process RuFCl3(g) + e⁻ → RuCl3(g) + F⁺(g) + 2e⁻ / ωB97M-V//ωB97X-D3(BJ) (remark: not checked against measurements; a ground state's spin is unsure) / 0 K thermochemical limit for the reaction: 20.66 eV
gas-phase dissociative ionization e⁻ + P(iPr)Cl2 → PCl2⁺ + iPr + 2 e⁻ / ωB97M-V//ωB97X-D3(BJ) (remark: not checked against measurements) / 0 K thermochemical limit for the reaction: 11.33 eV
gas-phase dissociative ionization e⁻ + GaMe(vinyl) → Ga(vinyl)⁺ + CH3 + 2 e⁻ / ωB97M-V//ωB97X-D3(BJ) (remark: not checked against measurements) / 0 K thermochemical limit for the reaction: 9.24 eV
gas-phase ion-pair formation e⁻ + Zr(OEt)3 → Zr(OEt)2⁺ + OEt⁻ + e⁻ / PBE0-D3(BJ)//ωB97X-D3(BJ) (remark: not checked against measurements) / 0 K thermochemical limit for the reaction: 9.12 eV